[RS-DDH] K2PbSeSO8 (R3m): theoretical energy band gap = 7.1 eV
[DFT (LDA)] NbPtGa (#216): theoretical energy band gap = 0.5 eV
[hybrid DFT (HSE06)] Rb2CaBrClI2 (Immm): theoretical energy band gap = 5.0 eV
[hybrid DFT (HSE06)] Li₂Nb₂Se₃Te (#156): theoretical energy band gap = 0.9 eV
[hybrid DFT (HSE06)] PbSnSeS (Pmm2), +3% biaxial strain in the (100) plane, other dimensions held: theoretical energy band gap = 0.3 eV
[DFT (r2SCAN)] WNb₂Mo₃ (#123): theoretical energy band gap = 0.0 eV
[hybrid DFT (HSE06)] SnHg2TeSSe (P21): theoretical energy band gap = 1.5 eV
[hybrid DFT (HSE06)] RbClF (I4/mmm): theoretical energy band gap = 4.5 eV